{"formula": "NdPS", "sg": "Pnma", "case": "(001) surface, ending in S over S and Nd", "xc": "r2SCAN meta-GGA", "surface energy γ [J/m²]": 0.5}
{"formula": "modified-fluorite RuO₂(100)", "case": "top layer O, then Ru", "xc": "r2SCAN meta-GGA", "surface energy γ [J/m²]": 1.8}
{"formula": "Tl2MnF5·H2O", "sg": "Cmcm", "case": "(010) surface, ending in 2 F over 2 Tl", "xc": "r2SCAN+U+rVV10", "surface energy γ [J/m²]": 0.4}
{"formula": "MgV₂O₄(110)", "sg": "I4₁/a, No. 88", "case": "top layer a half-occupied layer of Mg, then V₂O₄, pattern: 2 of 2 that end so", "xc": "r2SCAN+U", "surface energy γ [J/m²]": 1.5}